compound & symmetry & system & method & lattice constant a [Å] & lattice constant b [Å] & lattice constant c [Å] & mean distance from the doped site to its 4 nearest neighbours [Å] & change in volume per atom [%] \\
\hline
ordered Mg₀.₂Hg₀.₆Zn₀.₂Te & No. 8 & Se_Te center (site 3 of 5), 1 in 15 & DFT-r2SCAN & 7.870 & 4.545 & 18.82 & 2.624 & -1.222 \\